{"formula": "ZnCdHg3S2Te3", "sg": "Pm", "xc": "PBE0-1/3", "remark": "doubtful: it includes the strain energy of another functional's geometry", "alloy formation enthalpy from the R3m parent compounds Cd2Hg3S2Te3 and Zn2Hg3S2Te3 [meV atom⁻¹]": 1.150}
{"formula": "YNi2CuGa4(11-20) surface", "sg": "R-3m", "case": "8.1 Å film", "xc": "vdW-DF2", "remark": "doubtful: it includes the strain energy of another functional's geometry", "surface energy γ [J/m^2]": 0.62}
{"formula": "AlGaP2Te4Se4", "sg": "P1", "xc": "PBEsol", "harmonic mean of the directional hole effective masses [m_e]": 0.308, "Hill-averaged shear modulus GH [GPa]": 12.40, "Hill-averaged Young's modulus [GPa]": 31.12, "frequency of the highest optical mode at Γ in the computed cell [cm-1]": 402.1, "alloy formation enthalpy from the P1 parent compounds AlPTe2Se2 and GaPTe2Se2 [meV atom⁻¹]": 0.018, "νH": 0.255}
{"formula": "KNaC2", "sg": "Pnma", "xc": "PET-OMAD-S (machine-learned potential)", "Hill-averaged shear modulus GH [GPa]": 12.92, "Hill-averaged Young's modulus [GPa]": 33.42, "νH": 0.293, "vL (polycrystal) [km/s]": 4.827, "transverse acoustic velocity vT in polycrystalline form [km/s]": 2.612, "Debye temperature derived from elastic moduli [K]": 326.0}
{"formula": "TaNb5W4Mo2", "sg": "I4mm", "xc": "PBEsol", "cell volume per atom [Å³/atom]": 16.4}
{"formula": "Ca2MgZn3", "sg": "R-3m", "xc": "MGGAC", "density of states N(E) averaged over approximately EF ± 0.4 eV [states/eV per atom]": 0.538}
{"formula": "AlB2-type NbB2", "sg": "P6/mmm", "xc": "mBEEF", "density of states N(E) averaged over approximately EF ± 0.4 eV [states/eV per atom]": 0.319}
{"formula": "KTlS(100) surface", "sg": "P21/m", "case": "22.2 Å film", "xc": "LDA", "computed lowest direct bandgap [eV]": 1.623}
{"formula": "Ba2Sr2P2O(100) surface", "sg": "I4/mmm", "case": "7.2 Å film", "xc": "SevenNet-l3i5 (machine-learned potential)", "surface energy γ [J/m^2]": 0.60}
{"formula": "β-InSe", "sg": "P63/mmc", "case": "Ir substituting for Se, 1 in 16", "xc": "HSE06+D3(BJ)", "remark": "doubtful: it includes the strain energy of another functional's geometry", "energy of substitution [eV]": 4.28}
{"formula": "Hf3IrAu2Al3(10-10) surface", "sg": "P-62m", "case": "17.3 Å film", "xc": "HISS", "density of states N(E) averaged over approximately EF ± 0.2 eV [states/eV per atom]": 0.338}
{"formula": "Sc6InGa", "sg": "P4/mmm", "case": "Li substituting for Ga, 1 in 4", "xc": "r2SCAN", "a [Å]": 4.484, "c-axis lattice parameter [Å]": 8.885, "average distance from the impurity site to the 12 nearest atoms [Å]": 3.176, "relative change in volume per atom [%]": 1.221}
{"formula": "Sn2OFBr(110) surface", "sg": "Cmme", "case": "10.3 Å film", "xc": "r2SCAN+D3(BJ)-ATM", "computed electronic band gap [eV]": 2.42}
{"formula": "Rb2ZrClBr5", "sg": "I4mm", "case": "Se-on-Cl substitution (Se_{Cl}), 1 in 4", "xc": "r2SCAN", "remark": "doubtful: the cell's symmetry or starting geometry may have kept it from a lower structure", "energy of substitution [eV]": 3.13}
{"formula": "ZrSn3Se8", "sg": "P2/m", "case": "In-on-Sn substitution (In_{Sn}) (site 1 of 2), 1 in 9", "xc": "HSE06+D3(BJ)", "density of states N(E) averaged over approximately EF ± 0.4 eV [states/eV per atom]": 0.367}
{"formula": "In4AlP2As3", "sg": "P1", "case": "neutral antisite P on the In sublattice (P_{In}) (site 3 of 4), 30-atom cell", "xc": "HSE06", "computed largest gap near EF [eV]": 0.571, "computed electronic gap between occupied and empty levels [eV]": 0.571}